Simulation summary

| Formula | Symmetry | Theory | Energy below which phonons contribute half of the electrical resistivity at 77 K [meV] |
|---|---|---|---|
| Th-Rh-Ga compound ThRhGa | No. 189 | PBEsol with spin–orbit coupling | 12 |
| Pd5ZnP (palladium zinc phosphide) | No. 123 | r2SCAN meta-GGA | 9.6 |